First-principles data

According to PBEsol, strontium chromium carbide (SrCr2C2) [No. 139] ((001) biaxial strain, ε = -0.5%) has a cell volume per atom of 14 Å³/atom.

According to r2SCAN, As1 Ga4 P1 Sb2 [No. 160] has a ΔHf of -0.3 eV per atom.

According to HSE06, intermetallic CaLaAuIn [No. 216] (remark: without LO-TO splitting) has a top zone-centre optical mode of 166 cm⁻¹.

At the r2SCAN+D3(BJ) level, Bi3SbS3Te3 [Pm] (-1.6% uniaxial strain along [010]) shows a longest Sb–neighbour distance in the first coordination sphere of 2.971 Å and a mean transverse normal strain of 0.511 %.

According to HSE06+BSE, I1 Se1 Y1 [No. 59] has an exciton binding energy (lowest direct state) of 0.416 eV and a n at 589 nm including e–h interaction of 2.564.

At the r2SCAN level, ZnCd3SSeTe2 [Cm] shows an orientationally averaged effective hole mass (harmonic average) of 0.247 m_e, a maximum zone-centre phonon frequency ω_max of the modelled cell of 268.1 cm⁻¹ and an enthalpy of mixing ΔH_mix from the I-42m end members Cd4SSeTe2 and Zn4SSeTe2 of 3.759 meV per atom.

According to LDA, At3 Cs1 Rb2 [No. 164] has a Debye characteristic temperature from elastic data of 95.61 K.

According to PET-MAD-S 1.6 (machine-learned potential), barium zinc oxide (BaZnO2) [No. 152] (uniaxially strained by -3% along [1-100], zero transverse strain) has a minimum optical phonon frequency ω_min at the Γ point (imaginary modes negative) of 76.91 cm⁻¹.